Ti2Sn [P6_3/mmc, hexagonal], +1.5% (0001) biaxial strain by HSE06 => strain energy Es 7.914 meV/atom, avg. in-plane stress (+ = tension) 4.615 GPa
indium monofluoride [P4/nmm, tetragonal] by r2SCAN+rVV10 => a-axis length 3.504 Å, cell parameter along the c axis 6.117 Å, ρ 5.917 g cm⁻³, ⟨dNN⟩ 2.272 Å, average nearest-neighbor distance around In (CN = 5) 2.570 Å
CrB-type VB [Cmcm] by PBEsol => bulk resistivity at room temperature 9 uOhm cm [measured: resistivity 35 μΩ cm (CrB type)]
ordered Sc0.625Ga0.375N [Pmmm, orthorhombic] by PET-OMAD-S (machine-learned potential) => cell volume per atom 11 Å3/atom
Ru5Pt [P-6m2, hexagonal] by rev-vdW-DF2 => cell volume per atom 14 Å3/atom
magnesium orthogermanate [Cmc2_1, orthorhombic] by r2SCAN => softest optical mode frequency at q = 0 (negative if unstable) 69.72 1/cm, mean electronic dielectric constant ε∞ 3.391, mean long-wavelength refractive index 1.842 [measured: Mg2GeO4 (spinel, Fd-3m): refractive index 1.768 (at 589 nm)]
Ba2TiSnS6 [R-3] by LDA => cell volume per atom 23 Å3/atom
chalcopyrite magnesium silicon arsenide by TM => cell volume per atom 23 Å3/atom